Formula	Space group	Theory	PBEsol volume at room temperature including vibrational effects [Å3/atom]
Al₃WSc₂	R3̄m	PBEsol, at 300 K with vibrations	17.91